Compound  Space group  Functional  Average partial charge on thallium by Bader partitioning [e]  Average partial charge on lanthanum by Bader partitioning [e]  Average partial charge on plutonium by Bader partitioning [e]  Average partial charge on sulfur by Bader partitioning [e]
Pu2LaTl3S6  C2/m  r2SCAN+rVV10  0.59  1.90  1.81  -1.22